compound; system; theory; remark; interlayer gap Δz between the interfacial atomic planes [Å]; electrostatic potential difference (vacuum above minus vacuum below) [mV]; interlayer shear mode of rigid layers [1/cm]; rigid-layer breathing mode frequency [1/cm]; valence band splitting at the K point (top two bands) [meV]; average electrostatic potential at the top-layer atoms relative to the bottom-layer atoms [mV]
van der Waals bilayer of MoSSe in AbA BcB registry with the Se sides of its two Se-Mo-S layers facing each other; under -2% biaxial strain, stacking listed bottom to top, anions in uppercase; r2SCAN+rVV10; not checked against measurements; 3.346; -28.8; 16.6; 30.6; 34; -26.8